At the r2SCAN+rVV10 level, RuAl(110) on a X2 oxyorthosilicate-type Y2SiO5(−111) substrate (remark: this method failed its lab check) shows a work of separation of 1.25 J/m², a work of adhesion (at most twice the metal's surface energy) of 1.25 J/m² and a contact angle of 122 degrees.